compound	method	remark	ΔH_298K of reaction [kJ/mol]
gas-phase reaction CH3N(CH3)CH2CHNCH3 → HN(CH3)2 + CH2CHNCH2	ωB97M-V//PBE0-D3(BJ)	not checked against measurements	84.4
gas-phase reaction CH2CHCHCHCCH → CH2CCHCHCCH + H	r2SCAN-D4//PBE0-D3(BJ)	-	370.8